DFT results

compound & space group & system & functional & remark & κph along b (300 K, Peierls–Boltzmann equation, r²SCAN+U, mass substitution on one element) [W m-1 K-1] & lattice thermal conductivity along the c axis at room temperature (BTE, r2SCAN+U, one element's mass altered) [W m-1 K-1] \\
\hline
orthorhombic CaCuO6Pt2 & Cmmm & temperature: 300, mass of: Ca, mass: 137.3 & Boltzmann equation in r2SCAN+U, with Ca's mass set to 137.3 & without scattering by spins & 25.46 & 52.24 \\